Q: What does GGA-PBEsol give for a neutral Ni vacancy in Fe2Pd9Ni [P4/mmm] (48-atom cell, from the pure elements)?
A: The defect formation energy is 1.13 eV.

Task: estimate the HSE result for the (0 0 1) surface of Ti4MnSe8 [#216] (film thickness 5.2 Å).
Answer: largest local magnetic moment (spin contribution) 4.436 Bohr magnetons

Q: What does MS-PBEl give for the (0 1 0) surface of TiMoTaC3 [#12] (film thickness 9.3 Å)?
A: The near-Fermi-level density of states (DOS, window half-width ≈ 0.2 eV) is 0.457 states/eV per atom.

Task: estimate the DFT-LDA result for the (0 0 1) surface of Cs3H2F [#71] (film thickness 19.6 Å).
Answer: ionization potential 3.16 eV

Task: estimate the HSE result for the (10-11) surface of Ti2N [#162] (film thickness 12.9 Å).
Answer: work function 2.87 eV

Q: What does r²SCAN give for the (1 0 0) surface of Pt2GeBi [#57] (film thickness 7.8 Å)?
A: The surface energy γ is 0.45 J/m2.

Q: What does HSE06+D3(BJ) give for a sheet of ZrVSnSe6 [Cm] (1 layer)?
A: The computed band gap is 0.00 eV.

Q: What does rVV10 give for a sheet of MoTe2 [P-6m2] (2 layers)?
A: The direction-averaged hole mass m_h (harmonic mean) is 0.705 m0.

Task: estimate the r²SCAN result for a neutral titanium monovacancy in a sheet of TiGeTe4 (36-atom simulation cell).
Answer: vertical distance between the top and bottom atoms 7.177 angstrom, mean radial displacement of the defect's first coordination shell (positive outward) 0.041 angstrom and greatest distance moved by any host atom 0.416 angstrom

Q: What does r²SCAN+D3(BJ)-ATM give for silicon incorporated on the phosphorus sublattice (site 3 of 3) in Ga2Al4P3As3 [#8] (1 out of 6) (remark: doubtful)?
A: The net spin magnetisation per cell is 0.000 Bohr magnetons and the largest local magnetic moment (spin contribution) is 0.000 Bohr magnetons.

Task: estimate the v2-sregTM result for zirconium incorporated on the chromium sublattice (12-fold site) in Cr23C6 [#225] (1 out of 23).
Answer: near-Fermi-level density of states (DOS, window half-width ≈ 0.4 eV) 0.858 states/eV per atom

Q: What does MVS give for the (110) surface of CrPd4 [I4/m] (4.3 Å film) (remark: not the ground state)?
A: The computed band gap is 0.00 eV.

Task: estimate the HISS result for a neutral scandium monovacancy in ScZnGaAl [#47] (32-atom simulation cell).
Answer: near-Fermi-level density of states (DOS, window half-width ≈ 0.4 eV) 0.282 states/eV per atom

Task: estimate the DFT-LDA result for Zr2Ti3N5 [#71] (remark: doubtful: it includes the strain energy of another functional's geometry).
Answer: heat of formation -2.18 eV atom⁻¹

Q: What does r²SCAN give for Se substituting for Te in CuSbTe [P213] (1 in 8)?
A: The cell parameter a is 6.521 angstrom, the ⟨d⟩ from the doped site to its 4 NNs is 2.651 angstrom and the relative variation of the volume per atom is -1.253 %.

Task: estimate the GGA-PBEsol result for tungsten incorporated on the titanium sublattice in pyrochlore Lu2Ti2O7 [#227] (1 out of 8) (remark: doubtful: the moment doesn't fit the electron count, so bands are partly filled on this k-mesh).
Answer: net spin magnetisation per cell 1.077 Bohr magnetons and largest local magnetic moment (spin contribution) 0.486 Bohr magnetons

Task: estimate the DFT-LDA result for Mn2SiGe3 [#38] (remark: not the ground state).
Answer: cell volume per atom 12.6 Å^3/atom

Q: What does EAM (force field) give for FeCo3Pt [P21/m] (remark: without LO-TO splitting)?
A: The highest phonon wavenumber at q = 0 (without LO–TO splitting) is 287 cm^-1.

Task: estimate the HSE result for the (1 1 0) surface of CaHe2ZrF6 [#225] (film thickness 9.0 Å).
Answer: surface energy γ 0.57 J/m2

Task: estimate the HSE result for a neutral Co vacancy in Co2In3 [P-3m1] (30-atom cell).
Answer: near-Fermi-level density of states (DOS, window half-width ≈ 0.4 eV) 0.250 states/eV per atom, spin polarisation in the vicinity of the Fermi level -21.53 % and largest local magnetic moment (spin contribution) 1.811 Bohr magnetons

Q: What does HSE give for the (11-20) surface of AlB2 [#191] (film thickness 7.5 Å)?
A: The computed band gap is 0.00 eV.

Task: estimate the r²SCAN result for the (1 0 0) surface of LaMn2GeSi [#107] (film thickness 6.0 Å) (remark: doubtful).
Answer: surface energy γ 1.50 J/m2

Q: What does r²SCAN+D3(BJ)-ATM give for the (0 1 0) surface of Sc3GaAlN5 [#44] (film thickness 8.8 Å)?
A: The ionization potential is 4.12 eV.

Task: estimate the PET-MAD-S 1.6 (machine-learned potential) result for the (0 1 0) surface of La2PtCuGe4 [#38] (film thickness 10.9 Å).
Answer: surface energy γ 1.09 J/m2

Q: What does GGA-PBEsol give for Pb3P2Se6 [#147]?
A: The compression modulus is 37 GPa.

Task: estimate the HSE result for Hg2NCl [#194].
Answer: cell parameter a 6.607 angstrom, c-axis length 11.24 angstrom, density ρ 7.044 g/cm³, ⟨d_NN⟩ 2.372 angstrom and average distance d_avg from Cl to the 6 nearest atoms 3.350 angstrom

Q: What does PET-MAD-S 1.6 (machine-learned potential) give for CuInSTe [#9]?
A: The compression modulus is 57 GPa.

Q: What does PBEsol+DMFT give for Fe6PtNi2 [C2/m]?
A: The maximum dynamically screened moment of a d shell in the paramagnetic state is 1.864 Bohr magnetons, the largest unscreened (instantaneous) d-shell local moment is 2.423 Bohr magnetons and the quasi-particle mass in units of the bare band mass is 3.911.

Q: What does MACE-MPA-0 (machine-learned potential) give for NiAg2Cu2Ir2 [#8]?
A: The heat of formation is 0.34 eV atom⁻¹.

Q: What does HSE12 give for Nb8Sn [I4/mmm]?
A: The near-Fermi-level density of states (DOS, window half-width ≈ 0.2 eV) is 0.779 states/eV per atom.

Q: What does PBEsol+U give for the (0001) surface of CmCl3 [#176] (film thickness 6.2 Å)?
A: The largest local magnetic moment (spin contribution) is 6.814 Bohr magnetons.

Q: What does HISS give for a two-dimensional crystal of Hf2S3Se [#11] (2 monolayers)?
A: The E_vac − E_CBM is 4.94 eV.